When Ca on B's site in cubic BAs in F-43m (with the pure elements as reservoirs) is calculated with HSE06 (remark: not converged with the cell's size; not checked against measurements), the formation energy in the +1 charge state with the Fermi level at the valence band maximum is 4.62 eV.
When a substitutional Re impurity at the Ge site in ordered GeSe0.25S0.75 in P-1 (an ordered alloy, on the 2i site with 2 S + 1 Se neighbours at a mean 2.48 Å, with chemical potentials relative to the elements of 0 eV for Re and 0 eV for Ge) is calculated with r2SCAN+rVV10 with HSE06 band edges (remark: not checked against measurements), the formation energy in the +2 charge state with the Fermi level at the valence band maximum is 1.55 eV, the formation energy in the +1 charge state with the Fermi level at the valence band maximum is 1.51 eV, the formation energy in the 0 charge state with the Fermi level at the valence band maximum is 1.79 eV, the formation energy in the -1 charge state with the Fermi level at the valence band maximum is 2.39 eV and the formation energy with the Fermi level at midgap is 1.58 eV.